Computed values

Q: What does GGA-PBEsol give for LaZnSn (Ima2) (-0.8% uniaxial strain along [010])?
A: The volume per atom is 25.0 Å³/atom.

Q: What does GGA-PBEsol give for Mg5Cd3S8 (P222) (-0.5% uniaxial strain along [100])?
A: The longest S bond length in the first coordination shell is 2.524 Å and the strain averaged over the two transverse directions is 0.209 %.

Task: estimate the GGA-PBEsol result for Tl2Au2SnS4 (Ibam).
Answer: E_form -0.24 eV/atom

Task: estimate the r²SCAN result for GaIn2N3 (Pm).
Answer: computed band gap Eg 0.31 eV

Q: What does rev-vdW-DF2 give for S2Se2SnV (P3m1) (biaxially strained by +0.8% in the (0001) plane)?
A: The magnetic moment per atom is 0.17 Bohr magnetons per atom.

Q: What does GGA-PBE give for TiIr2NiSi4 (Pm)?
A: The E_form is -0.41 eV/atom.

Task: estimate the rSCAN result for CrTe2 (Pa-3) (remark: doubtful: it includes the strain energy of another functional's geometry).
Answer: energy difference ΔE with respect to the octahedral 1T phase 61.01 meV atom⁻¹

Task: estimate the GGA-PBEsol result for K2O6TaV (Fm-3m) (constrained to the K2TaNbO6 lattice).
Answer: mean NN distance 2.130 Å and ⟨d⟩ from the V site to its 6 NNs 1.946 Å